DFT (PBE) run on rock-salt NaCl finished: theoretical E_g = 5.0 eV [lab value: band gap 9.0 eV]
PBE0 run on InAl3Sb2As2 [P-4m2] finished: theoretical E_g = 2.3 eV
DFT (PBEsol) run on B2 GaRu [#221] finished: elastic stiffness constant C44 = 125.2 GPa, VRH Poisson's ratio = 0.304, polycrystalline longitudinal elastic wave velocity v_l = 5.871 km/s, S-wave velocity of the polycrystalline material = 3.117 km/s, Θ_D (elastic) = 436.9 K
HSE06@PBE run on YLiSe₂ [#166] finished: theoretical smallest valence-to-conduction band gap at the same k-point = 3.684 eV